Calculated properties

| crystal | case | theory | remark | log10(R_Cu(111)/R_SiOCH) for uptake at 150 °C | log10(R_Cu(111)/R_SiOCH) for uptake at 250 °C | log10(R_Cu(111)/R_SiOCH) for uptake at 350 °C |
|---|---|---|---|---|---|---|
| bare Cu(111) versus methylated amorphous SiO₂ (a model of SiOCH), with 2.8 Si-CH₃ and 1.4 OH per nm² | initial uptake of RuO4 after the inhibitor pyridine (100 Pa; a layer with a one-molecule gap in each cell wherever it stays), under 10 Pa of precursor | transition-state theory on optB88-vdW//r2SCAN+rVV10 (no better than guessing on published processes) | r2SCAN+rVV10 missed its lab check on sticking probabilities; first steps on ideal surfaces, not a film's selectivity; one patch of a glass that a learned potential made; the slab may have a lower form; this approach missed its lab check on selectivity; uptake on Cu(111) is rough; uptake on SiOCH may be too low | 12.0 | 10.5 | 9.5 |